DFT results

Calculations on a-Si–La–Zr–O–N (19 at.% Si, 15.2 at.% La, 3.8 at.% Zr, 49.7 at.% O and 12.4 at.% N) with r²SCAN (remark: a learned potential made the glass) yield a static dielectric constant of 15.1.

Calculations on a-Hf–Sc–O–N (26.1 at.% Hf, 12.8 at.% Sc, 40.3 at.% O and 20.8 at.% N) with r2SCAN+rVV10 (remark: a learned potential made the glass) yield a density of 8.107 g/cm³, a Young's modulus of 160 GPa, a mean coordination of the cations of 5.89, a mean bond length of 2.130 Å and a formation energy of -3.04 eV/atom.

Calculations on FeBC metallic glass (atomic ratio Fe:B:C = 76:17:7) with r²SCAN (remark: a learned potential made the glass) yield a density of 7.310 g/cm³, a mean coordination of 12.0, a mean bond length of 2.453 Å and a formation energy of 0.0690 eV/atom.

With r²SCAN, we obtain for CoP metallic glass (atomic ratio Co:P = 77:23) (remark: a learned potential made the glass) a density of 8.002 g/cm³, a mean coordination of 11.8, a mean bond length of 2.465 Å and a formation energy of -0.133 eV/atom.

Calculations on a-GaGeSe (atomic ratio Ga:Ge:Se = 24:14:62) with r²SCAN (remark: a learned potential made the glass) yield a static dielectric constant of 10.9.

Calculations on a-Si–Al–B–O–N (22.6 at.% Si, 9.3 at.% Al, 8.5 at.% B, 35.8 at.% O and 23.9 at.% N) with r2SCAN+rVV10 (remark: a learned potential made the glass) yield a density of 2.736 g/cm³, a Young's modulus of 149 GPa, a mean coordination of the cations of 3.86, a mean bond length of 1.681 Å and a formation energy of -2.11 eV/atom.

Calculations on amorphous Sb60Si9S31 with r2SCAN with HSE06's shift (remark: a learned potential made the glass; this method failed a lab check: Tauc gap, between like materials) yield a calculated Tauc gap of 0.426 eV.

Calculations on a-Hf–Lu–O–N (28.6 at.% Hf, 11.7 at.% Lu, 29.9 at.% O and 29.9 at.% N) with r²SCAN (remark: a learned potential made the glass) yield a static dielectric constant of 22.2.

With r2SCAN+rVV10, we obtain for a-Zr17.8Ti6.6Nb5.3La3.3O67 (remark: a learned potential made the glass) a density of 5.249 g/cm³, a Young's modulus of 121 GPa, a mean coordination of the cations of 6.50, a mean bond length of 2.131 Å and a formation energy of -3.48 eV/atom.

Calculations on a-Si24.6La10.5O64.9 with r2SCAN+rVV10 (remark: a learned potential made the glass) yield a density of 3.737 g/cm³, a Young's modulus of 71.5 GPa, a mean coordination of the cations of 4.90, a mean bond length of 2.009 Å and a formation energy of -3.23 eV/atom.

With r2SCAN with HSE06's shift, we obtain for a-Si28.4K10O61.7 (remark: a learned potential made the glass) a calculated Tauc gap of 6.34 eV and a refractive index at 633 nm of 1.478.

Calculations on a-Si–Zr–Ba–O–N (28.4 at.% Si, 6.8 at.% Zr, 4.8 at.% Ba, 30 at.% O and 30 at.% N) with r2SCAN+rVV10 (remark: a learned potential made the glass) yield a density of 3.726 g/cm³, a Young's modulus of 126 GPa, a mean coordination of the cations of 4.76, a mean bond length of 2.025 Å and a formation energy of -2.15 eV/atom.

With r²SCAN, we obtain for non-crystalline Si–Ti–O (30 at.% Si, 3.3 at.% Ti and 66.7 at.% O) (remark: a learned potential made the glass) a formation energy of -2.937 eV/atom.

With r²SCAN, we obtain for a-GeSeS (atomic ratio Ge:Se:S = 13:56:31) (remark: a learned potential made the glass) a static dielectric constant of 6.62.

With r²SCAN, we obtain for amorphous Co₀.₆₁Fe₀.₁₈B₀.₁₃Ta₀.₀₈ alloy (remark: a learned potential made the glass) a density of 9.410 g/cm³, a mean coordination of 12.3, a mean bond length of 2.497 Å and a formation energy of 0.0320 eV/atom.

Calculations on a-Si18.1Al8Ta7.4O66.6 with r²SCAN (remark: a learned potential made the glass) yield a formation energy of -2.952 eV/atom.

Calculations on a-Pb21.7Bi8.7Ba4.3Te8.7O56.5 with r2SCAN with HSE06's shift (remark: a learned potential made the glass) yield a calculated Tauc gap of 2.99 eV and a refractive index at 633 nm of 2.235.

Calculations on a-La19.8Zr16.8O63.4 with r2SCAN with HSE06's shift (remark: a learned potential made the glass) yield a calculated Tauc gap of 5.19 eV and a refractive index at 633 nm of 2.108.

With r2SCAN+rVV10, we obtain for amorphous Si oxynitride with 16% N (remark: a learned potential made the glass) a density of 2.403 g/cm³, a Young's modulus of 95.2 GPa, a mean coordination of the cations of 3.99, a mean bond length of 1.646 Å and a formation energy of -2.59 eV/atom.

With r²SCAN, we obtain for a-Si–B–Mg–O–N (22.8 at.% Si, 14.8 at.% B, 4.6 at.% Mg, 28.9 at.% O and 28.9 at.% N) (remark: a learned potential made the glass) a static dielectric constant of 6.17.

With r²SCAN, we obtain for amorphous Ge30Ga25Zn25W20 oxide (remark: a learned potential made the glass) a static dielectric constant of 9.65.

Calculations on amorphous Co81B14Ta5 with r²SCAN (remark: a learned potential made the glass) yield a density of 9.262 g/cm³, a mean coordination of 12.3, a mean bond length of 2.457 Å and a formation energy of 0.0422 eV/atom.

Calculations on a-In28.3Zn9Sn3.7O58.9 with r2SCAN with HSE06's shift (remark: a learned potential made the glass) yield a refractive index at 633 nm of 2.133.

Calculations on a-AsTeSe (atomic ratio As:Te:Se = 34:50:16) with r2SCAN with HSE06's shift (remark: a learned potential made the glass; this method failed a lab check: Tauc gap, between like materials) yield a calculated Tauc gap of 0.801 eV.